Computed values

Compound & Space group & Case & Functional & Remark & Result \\
\hline
SrMgS$_2$ & Pmmn, no. 59 & - & MACE-MPA-0 (machine-learned potential) & - & G$_H$ 27.38 GPa; polycrystalline Young's modulus (Hill) 69.93 GPa; Poisson's ratio (Hill) 0.277; polycrystalline longitudinal sound velocity 5.353 km s⁻¹; isotropic aggregate V$_S$ 2.972 km s⁻¹; Θ$_D$ (elastic) 343.7 K \\
RbCuF6 & R-3 & on the lattice of CsCuF6 & HSE06 & - & G$_H$ 2.29 GPa; polycrystalline Young's modulus (Hill) 5.98 GPa; elastic tensor component C$_{11}$ 8.15 GPa; elastic tensor component C$_{12}$ 2.63 GPa; elastic tensor component C$_{13}$ 3.71 GPa; elastic tensor component C$_{33}$ 10.20 GPa \\
B2 UAs & - & - & r2SCAN & doubtful & G$_H$ 38.91 GPa; polycrystalline Young's modulus (Hill) 103.8 GPa; elastic tensor component C$_{11}$ 193.9 GPa; elastic tensor component C$_{12}$ 59.61 GPa; elastic tensor component C$_{44}$ 26.56 GPa; Poisson's ratio (Hill) 0.334 \\
Cu$_3$Co$_4$Ni$_5$ & Pmm2, no. 25 & - & EAM (force field) & - & G$_H$ 73.35 GPa; polycrystalline Young's modulus (Hill) 192.1 GPa; Poisson's ratio (Hill) 0.310; polycrystalline longitudinal sound velocity 5.468 km s⁻¹; isotropic aggregate V$_S$ 2.871 km s⁻¹; Θ$_D$ (elastic) 427.3 K \\
BeZn$_3$Se$_2$Te$_2$ & Pmm2, no. 25 & - & PET-MAD-S 1.6 (machine-learned potential) & - & G$_H$ 31.23 GPa; polycrystalline Young's modulus (Hill) 78.89 GPa; Poisson's ratio (Hill) 0.263; polycrystalline longitudinal sound velocity 4.267 km s⁻¹; isotropic aggregate V$_S$ 2.420 km s⁻¹; Θ$_D$ (elastic) 277.5 K \\
SrFe7O12 & Im-3 & - & MACE-MPA-0 (machine-learned potential) & - & G$_H$ 57.69 GPa; polycrystalline Young's modulus (Hill) 154.0 GPa; elastic tensor component C$_{11}$ 216.0 GPa; elastic tensor component C$_{12}$ 125.0 GPa; elastic tensor component C$_{44}$ 67.63 GPa; Poisson's ratio (Hill) 0.335 \\
BaLaMn$_2$S$_5$ & P4/mmm, no. 123 & - & MACE-MPA-0 (machine-learned potential) & - & G$_H$ 18.53 GPa; polycrystalline Young's modulus (Hill) 50.16 GPa; elastic tensor component C$_{11}$ 98.24 GPa; elastic tensor component C$_{12}$ 72.22 GPa; elastic tensor component C$_{13}$ 30.86 GPa; elastic tensor component C$_{33}$ 73.16 GPa \\
Mn$_2$CoFe$_3$ & Cmmm, no. 65 & - & SevenNet-l3i5 (machine-learned potential) & - & G$_H$ 117.1 GPa; polycrystalline Young's modulus (Hill) 310.9 GPa; Poisson's ratio (Hill) 0.327; polycrystalline longitudinal sound velocity 7.245 km s⁻¹; isotropic aggregate V$_S$ 3.670 km s⁻¹; Θ$_D$ (elastic) 555.7 K \\
Sn2TiS6 & P-31m & - & rev-vdW-DF2 & - & G$_H$ 19.66 GPa; polycrystalline Young's modulus (Hill) 49.59 GPa; elastic tensor component C$_{11}$ 111.0 GPa; elastic tensor component C$_{12}$ 34.85 GPa; elastic tensor component C$_{13}$ 16.20 GPa; elastic tensor component C$_{33}$ 28.67 GPa \\
ordered AgAl$_{0.5}$In$_{0.5}$S$_{0.5}$Te$_{1.5}$ & P1, no. 1 & - & MACE-MPA-0 (machine-learned potential) & - & G$_H$ 13.41 GPa; polycrystalline Young's modulus (Hill) 36.15 GPa; Poisson's ratio (Hill) 0.348; polycrystalline longitudinal sound velocity 3.320 km s⁻¹; isotropic aggregate V$_S$ 1.603 km s⁻¹; Θ$_D$ (elastic) 171.3 K \\
KHF$_2$ & R$\bar{3}$m, no. 166 & - & r2SCAN & - & G$_H$ 3.87 GPa; polycrystalline Young's modulus (Hill) 11.06 GPa; Poisson's ratio (Hill) 0.428; polycrystalline longitudinal sound velocity 4.016 km s⁻¹; isotropic aggregate V$_S$ 1.421 km s⁻¹ \\
Ga2AlP3 & C222 & - & r2SCAN & - & G$_H$ 55.64 GPa; polycrystalline Young's modulus (Hill) 138.1 GPa; Poisson's ratio (Hill) 0.241; estimated Vickers hardness (empirical correlation) 8.402 GPa; polycrystalline longitudinal sound velocity 6.795 km s⁻¹ \\